First-principles data

According to r2SCAN, amorphous Hf0.58Zr0.42O1.357N0.429 (remark: a learned potential made the glass) has a low-frequency dielectric constant of 25.4. According to r2SCAN, amorphous W66N34 (remark: a learned potential made the glass) has a mass density (ρ) of 15.76 g cm⁻³, an average atomic coordination of 9.42, an average bond length d_avg of 2.628 Å and a formation energy E_f of 0.0705 eV/atom. At the r2SCAN level, amorphous Co79Zr11Y10 (remark: a learned potential made the glass) shows a mass density (ρ) of 7.811 g cm⁻³, an average bond length d_avg of 2.682 Å and a formation energy E_f of -0.00448 eV/atom. At the r2SCAN level, amorphous Ta78Ti13Zr9 oxide (remark: a learned potential made the glass) shows a low-frequency dielectric constant of 20.0.